DFT results

r²SCAN run on Y2O2Te (I4/mmm) finished: modulus of elasticity in shear = 43 GPa, Young's modulus = 109 GPa